DFT results

Task: estimate the a search for other structures (r2SCAN, from learned potentials' guesses) result for AgCuCdSiTe4 [I-4].
Answer: energy above this phase of the most stable alternative polymorph from a structure search -6 meV per atom